DFT results

gaseous IrMe(CO), name: carbonyl(methyl)iridium
functional: ωB97X-D3(BJ)
shortest center-to-ligand Ir-C distance: 1.765 Å
maximum Ir–C distance (central atom to ligand): 1.986 Å
C-Ir-C bond angle: 96 °

gaseous Ir(cod)⁻, triplet, anion of: (1,5-cyclooctadiene)iridium
functional: ωB97X-D3(BJ)
shortest center-to-ligand Ir-C distance: 2.100 Å
maximum Ir–C distance (central atom to ligand): 2.107 Å

gaseous IrCp(CNMe)⁺, doublet, cation of: (cyclopentadienyl)(methyl isocyanide)iridium
functional: ωB97X-D3(BJ)
shortest center-to-ligand Ir-C distance: 1.969 Å
maximum Ir–C distance (central atom to ligand): 2.237 Å
C–Ir–Cg angle (Cg = Cp ring centroid): 136 °

gaseous Ir(CO)(CNMe)⁻, singlet, anion of: carbonyl(methyl isocyanide)iridium
functional: ωB97X-D3(BJ)
shortest center-to-ligand Ir-C distance: 1.815 Å
maximum Ir–C distance (central atom to ligand): 1.831 Å
C-Ir-C bond angle: 125 °

gaseous Ir(MeCp)(CO)⁺, doublet, cation of: carbonyl(methylcyclopentadienyl)iridium
functional: ωB97X-D3(BJ)
shortest center-to-ligand Ir-C distance: 1.923 Å
maximum Ir–C distance (central atom to ligand): 2.248 Å
C-Ir-MeCp angle: 133 degrees

gaseous Ir(C5Me5)(cod)⁺, doublet, cation of: (1,5-cyclooctadiene)(pentamethylcyclopentadienyl)iridium
functional: ωB97X-D3(BJ)
shortest center-to-ligand Ir-C distance: 2.162 Å
maximum Ir–C distance (central atom to ligand): 2.242 Å
C5Me5-Ir-cod angle: 165 degrees

gaseous Ir(MeCp)(CO)2⁻, doublet, anion of: dicarbonyl(methylcyclopentadienyl)iridium
functional: ωB97X-D3(BJ)
shortest center-to-ligand Ir-C distance: 1.814 Å
maximum Ir–C distance (central atom to ligand): 2.666 Å
C-Ir-C bond angle: 98 °
smallest C-Ir-MeCp angle: 126 degrees
largest C-Ir-MeCp angle: 136 degrees

gaseous Ir(MeCp)(C2H4)2
functional: PBE0-D3(BJ)
smallest Ir-C interatomic distance, central atom to ligand: 2.100 Å
longest Ir–C distance from central atom to ligand: 2.273 Å
IAO atomic charge at the Ir centre: 0.87 e
atoms-in-molecules (AIM) charge of the central Ir atom: 0.60 e

gaseous IrCp(NH3), name: ammine(cyclopentadienyl)iridium
functional: ωB97X-D3(BJ)
shortest center-to-ligand Ir-C distance: 2.164 Å
maximum Ir–C distance (central atom to ligand): 2.309 Å
Ir–N interatomic distance: 2.137 Å
angle subtended at Ir by the cyclopentadienyl ring centre and the N atom: 146 °

gaseous IrMe(CO)2⁺, doublet, cation of: dicarbonyl(methyl)iridium
functional: ωB97X-D3(BJ)
shortest center-to-ligand Ir-C distance: 1.981 Å
maximum Ir–C distance (central atom to ligand): 2.057 Å
θ_min(C–Ir–C): 89 °
largest angle subtended at Ir by two C atoms: 178 °

gaseous IrH(CO)4
functional: PBE0-D3(BJ)
distance from the Ir centre to the nearest C ligand atom: 1.923 Å
longest Ir–C distance, centre to ligand: 1.951 Å
distance from the Ir center to the coordinated H atom: 1.619 Å
IAO atomic charge at the Ir centre: 0.75 e
QTAIM charge on the central Ir atom: 0.60 e

gaseous Ir(C5Me5)(cod), name: (1,5-cyclooctadiene)(pentamethylcyclopentadienyl)iridium
functional: ωB97X-D3(BJ)
shortest center-to-ligand Ir-C distance: 2.089 Å
maximum Ir–C distance (central atom to ligand): 2.266 Å
C5Me5-Ir-cod angle: 179 degrees

gaseous Ir(EtCp)(CO), name: carbonyl(ethylcyclopentadienyl)iridium
functional: ωB97X-D3(BJ)
remark: a ground state's spin is unsure
shortest center-to-ligand Ir-C distance: 1.865 Å
maximum Ir–C distance (central atom to ligand): 2.267 Å
C-Ir-EtCp angle: 140 degrees

gaseous IrCp(C2H4)2, name: (cyclopentadienyl)bis(ethylene)iridium
functional: ωB97X-D3(BJ)
shortest center-to-ligand Ir-C distance: 2.096 Å
maximum Ir–C distance (central atom to ligand): 2.271 Å
C2H4-Ir-C2H4 angle: 94 degrees
C2H4-Ir-Cp angle: 133 degrees

gaseous Ir(C5Me5)(C2H4)2⁻, doublet, anion of: bis(ethylene)(pentamethylcyclopentadienyl)iridium
functional: ωB97X-D3(BJ)
remark: more diffuse functions might bind the anion more; the ion is at best metastable
shortest center-to-ligand Ir-C distance: 2.072 Å
maximum Ir–C distance (central atom to ligand): 2.672 Å
C2H4-Ir-C2H4 angle: 98 degrees
smallest C2H4-Ir-C5Me5 angle: 127 degrees
largest C2H4-Ir-C5Me5 angle: 135 degrees

gaseous IrMe(CO)3⁺, doublet, cation of: tricarbonyl(methyl)iridium
functional: ωB97X-D3(BJ)
shortest center-to-ligand Ir-C distance: 1.979 Å
maximum Ir–C distance (central atom to ligand): 2.106 Å
θ_min(C–Ir–C): 85 °
largest angle subtended at Ir by two C atoms: 178 °